Ta2W5 in R-3m; DFT (r2SCAN); formation energy: -0.10 eV/atom
Ag4Cl2IBr in I-4; DFT (LDA); volume: 27.4 Å³/atom
KTlHg2Sb2 in P-3m1; DFT (r2SCAN); volume: 33.2 Å³/atom
PuGe3 in Pm-3m; DFT (LDA) (remark: not the ground state); volume: 17.8 Å³/atom
BaSeF6 in C2; DFT (PBEsol); formation energy: -2.55 eV/atom
Hg3STe2 in P1; DFT (r2SCAN); calculated band gap: 1.18 eV
Ta2RuGe2 in P4/mbm; DFT (PBEsol) (remark: without LO-TO splitting); highest zone-center phonon: 334 cm-1
PbS2 in P4/nmm; hybrid DFT (HSE06); calculated band gap: 0.00 eV